First-principles data

r²SCAN+SOC gives a neutral Si vacancy (site 4 of 8) in Hf2TiNbSi8 (space group Pm) (24-atom cell, from the pure elements) (remark: doubtful: it includes the strain energy of another functional's geometry) a defect formation enthalpy ΔH$_{f}$ of 1.06 eV.

BEEF-vdW gives a neutral zinc-on-yttrium antisite defect in Ag1 Mg3 Y3 Zn2 (space group P31m) (27-atom cell, chemical potentials of the pure elements) a defect formation enthalpy ΔH$_{f}$ of 1.23 eV.

PBEsol gives a neutral Ga vacancy in MnFeGa (space group I4mm) (27-atom cell, from the pure elements) (remark: doubtful) a defect formation enthalpy ΔH$_{f}$ of 1.94 eV.

r²SCAN+rVV10 predicts that neutral oxygen at an interstitial site in Pd6 Zn1 Zr1 (space group P4/mmm) (32-atom cell, chemical potentials of the pure elements) has a defect formation enthalpy ΔH$_{f}$ of -0.88 eV.

PBEsol gives a neutral O interstitial in KMgH9C2O10 (space group P-1) (46-atom cell, from the pure elements) a defect formation enthalpy ΔH$_{f}$ of 3.23 eV.

HSE06 gives a neutral vacancy on the silicon sublattice (site 2 of 2) in Ge4 Si1 (space group Cm) (50-atom host supercell, Ge-rich regime) (remark: doubtful: it includes the strain energy of another functional's geometry) a defect formation enthalpy ΔH$_{f}$ of 3.47 eV.

r²SCAN+D3(BJ)-ATM predicts that a neutral Mg-on-Al antisite in Ca3Mg2Al (space group P2/m) (48-atom cell, from the pure elements) (remark: doubtful: it includes the strain energy of another functional's geometry) has a defect formation enthalpy ΔH$_{f}$ of 0.24 eV.

r²SCAN+rVV10 gives a neutral vacancy on the carbon sublattice (next to 1 Si and 3 Ti) in C5 Si3 Ti2 (space group Imm2) (50-atom cell, chemical potentials of the pure elements) (remark: doubtful: it includes the strain energy of another functional's geometry) a defect formation enthalpy ΔH$_{f}$ of 2.23 eV.

LDA predicts that a neutral vacancy on the germanium sublattice (site 4 of 7) in Ge11 Si1 (space group R3) (48-atom host supercell, Si-rich regime) (remark: doubtful: it includes the strain energy of another functional's geometry) has a defect formation enthalpy ΔH$_{f}$ of 2.81 eV.

HSE06 predicts that a neutral gallium-on-indium antisite defect in As2 Ga3 In1 P2 (space group P$\bar{4}$m2) (32-atom cell, chemical potentials of the pure elements) (remark: doubtful: it includes the strain energy of another functional's geometry) has a defect formation enthalpy ΔH$_{f}$ of -0.38 eV.

PET-OMat-S (machine-learned potential) predicts that neutral copper at an interstitial site in Cs1 K1 Mg2 Sb2 (space group P4mm) (24-atom cell, chemical potentials of the pure elements) has a defect formation enthalpy ΔH$_{f}$ of 1.59 eV.

HSE06 gives a neutral vacancy on the aluminum sublattice (site 6 of 6) in Al6 B1 P7 (space group R3m) (56-atom cell, chemical potentials of the pure elements) (remark: doubtful: it includes the strain energy of another functional's geometry) a defect formation enthalpy ΔH$_{f}$ of 5.27 eV.

HSE06 gives a neutral vacancy on the selenium sublattice (next to 4 Mo) in Chevrel-phase NaMo$_{6}$Se$_{8}$ (30-atom cell, chemical potentials of the pure elements) (remark: doubtful: it includes the strain energy of another functional's geometry) a defect formation enthalpy ΔH$_{f}$ of 2.56 eV.

PET-MAD-S 1.6+D3(BJ) (machine-learned potential) predicts that a neutral vacancy on the phosphorus sublattice (site 1 of 6) in B5 Ga2 P6 Sb1 (space group R3m) (42-atom cell, chemical potentials of the pure elements) (remark: doubtful: a label or description may not fit the structure that was computed) has a defect formation enthalpy ΔH$_{f}$ of 3.32 eV.

PET-OMat-S (machine-learned potential) predicts that a neutral B vacancy (site 1 of 2) in InAlB2N4 (space group Pm) (32-atom cell, from the pure elements) has a defect formation enthalpy ΔH$_{f}$ of 6.38 eV.

WC predicts that a neutral vacancy on the arsenic sublattice (site 4 of 5) in Al1 As5 Ga5 P1 (space group Cm) (36-atom cell, chemical potentials of the pure elements) (remark: doubtful: it includes the strain energy of another functional's geometry) has a defect formation enthalpy ΔH$_{f}$ of 3.13 eV.

r²SCAN+rVV10 gives a neutral vacancy on the tellurium sublattice in a sheet of As1 Si1 Te2 Ti2 (24-atom cell, chemical potentials of the pure elements) (remark: doubtful: it includes the strain energy of another functional's geometry) a defect formation enthalpy ΔH$_{f}$ of 2.57 eV.

WC predicts that the neutral oxygen self-interstitial in Ge2 La1 O7 Sc1 (space group C2) (33-atom cell, chemical potentials of the pure elements) (remark: doubtful: it includes the strain energy of another functional's geometry) has a defect formation enthalpy ΔH$_{f}$ of 1.27 eV.

r²SCAN+rVV10 gives a neutral Ca vacancy in CaRuCoSi2 (space group I-4m2) (25-atom cell, from the pure elements) a defect formation enthalpy ΔH$_{f}$ of 3.96 eV.

HSE06 gives a neutral N vacancy (site 4 of 8) in InAl3N4 (space group Pm) (32-atom cell, from the pure elements) (remark: doubtful: it includes the strain energy of another functional's geometry) a defect formation enthalpy ΔH$_{f}$ of 3.55 eV.

WC gives a neutral Hf vacancy (site 1 of 2) in HfAs (space group R3m) (28-atom cell, Hf-rich) (remark: doubtful: it includes the strain energy of another functional's geometry) a defect formation enthalpy ΔH$_{f}$ of 2.62 eV.

PBEsol gives a neutral vacancy on the zinc sublattice (site 2 of 2) in Cd2 Hg1 S5 Zn2 (space group Cm) (30-atom cell, chemical potentials of the pure elements) (remark: doubtful) a defect formation enthalpy ΔH$_{f}$ of 3.95 eV.

r²SCAN+D3(BJ) gives a neutral phosphorus-on-antimony antisite defect in Ca2 P1 Sb2 Sc2 (space group I4/mmm) (35-atom cell, chemical potentials of the pure elements) a defect formation enthalpy ΔH$_{f}$ of 0.17 eV.

r²SCAN predicts that the neutral nitrogen self-interstitial in Mo1 N3 W2 (space group P$\bar{6}$m2) (24-atom cell, chemical potentials of the pure elements) (remark: doubtful: it includes the strain energy of another functional's geometry) has a defect formation enthalpy ΔH$_{f}$ of 3.09 eV.